Calculated properties

PBEsol gives MoNi3 (space group Pm-3n) (remark: without LO-TO splitting) a highest zone-center phonon frequency of 413 cm-1.
PBEsol gives Hg2SeTe3Zn2 (space group P3m1, no. 156) ((10-10) in-plane biaxial strain of -2.4%) (remark: without LO-TO splitting) a highest zone-center phonon frequency of 195 cm-1.
PBEsol gives AuNSr6 (space group C2/m, no. 12) (remark: without LO-TO splitting) a highest zone-center phonon frequency of 252 cm-1.
PBEsol gives HfPd6Zn (space group P4/mmm, no. 123) ((001) in-plane biaxial strain of +1.5%) (remark: without LO-TO splitting) a highest zone-center phonon frequency of 215 cm-1.